crystal & space group & functional & bulk elastic modulus [GPa] \\
\hline
NbCoB & Pnma & r²SCAN & 273 \\